Calculated properties

r²SCAN gives Ca₄Ta₂O₉ in P-3c1, trigonal a r2SCAN band gap without spin-orbit coupling of 5.09 eV.